DFT results

V_O near the a-SiO$_2$/a-InGaZnO$_4$ interface, mixed Ga/In coordination (1 Ga, 2 In), 1.3 Å inside a-InGaZnO$_4$ from interface 1 by HISS (remark: one site in one model; shallow levels aren't counted; a lower structure may be missing) -> stable charge state at the VBM of amorphous InGaZnO$_4$ 2 e, stable charge q with the Fermi energy at the amorphous InGaZnO$_4$ conduction-band edge 0.00 e
interstitial O near the a-Al$_2$O$_3$/a-InGaZnO$_4$ interface, 3.9 Å into the amorphous InGaZnO4 from interface 1, bonded to 1 Ga + 2 O at charge +2, bonded to 1 Ga + 2 In at charge -2 by r2SCAN (remark: one site in one model; shallow levels aren't counted; its depth differs with its charge) -> stable charge state at the VBM of amorphous InGaZnO$_4$ 1 e, stable charge q with the Fermi energy at the amorphous InGaZnO$_4$ conduction-band edge -2 e